Computed values

Compound  Case  Method  Remark  Height of the crossing point above the initial-state minimum in the configuration coordinate diagram, hole capture at q = -3 [eV]
beta-gallium oxide  defect pair of a vacant Ga site and N incorporated on the O sublattice (VGa–NO), Ga site: 4-fold O coordination, mean distance 1.84 Å, O site: 3-fold Ga coordination, mean distance 1.87 Å, net moment 0 μB (q = -2) and 1 μB (q = -3)  r2SCAN  one charge is never the lowest (negative U); a lower electronic state was found; the pair isn't bound at some charges; one vibration describes it poorly; the host also self-traps holes; such barriers missed their lab check, and real ones can be far lower  0.12